First-principles data

compound; space group; case; method; conduction band minimum below the vacuum level [eV]
tetragonal GaO (100) surface; P4_12_12; GaO termination above Ga, from the bulk band edges; DFT-HSE06; 2.5
antifluorite Li2Se (110) surface; -; half a layer of Li2Se termination above Li2Se, from the bulk band edges; DFT-r2SCAN; 1.9
orthorhombic ZrSe3 (110) surface; Cmcm; Se termination above Se and Zr, from the bulk band edges; r2SCAN+rVV10; 4.7
In2SbP; I-42d; (001) surface, ending in half a plane of In over SbP, from the bulk band edges; DFT-HSE06; 4.0
monoclinic Ag2SiS3 (100) surface; P2_1/c; Ag termination above S, from the bulk band edges; DFT-HSE06; 3.6
tetragonal AlInCu2Te4 (001) surface; I-42m; half a layer of Cu termination above 2 Te, from the bulk band edges; r2SCAN+rVV10; 4.0
SeO2; P42/mbc; (110) surface, ending in half a plane of O over half a plane of Se, half a plane of O, half a plane of Se, 2 O, half a plane of O and Se, from the bulk band edges; r2SCAN+rVV10; 4.5
Sr4PdO6; R-3c; (11-20) surface, ending in 2 Sr over 2 O, from the bulk band edges; DFT-HSE06; 1.1